DFT results

Zr substituting for Pt in PtS (P42/mmc) (1 in 16) was studied in r²SCAN, where its energy of substitution equals -1.01 eV.
Within MACE-MPA-0 (machine-learned potential), Ni-site Ag (12-fold site) in TiNi5Si (P4/mmm) (1 in every 20 substituted) is found to have an energy of substitution of 1.27 eV.